Computed values

Task: estimate the DD-RSH-CAM result for substitutional Zr on the Ge site (ZrGe) in GeSi3 in #115 (an ordered alloy) (remark: this method missed its lab check).
Answer: sole stable charge state 0.00 e